Crystal; System; Theory; Remark; Electron affinity [eV]
Al3GaTe2Se2; sheet; vdW-DF2; doubtful; 3.40
3R-tungsten(IV) sulfide; atomically thin sheet, 1 layer thick; PBE; -; 3.75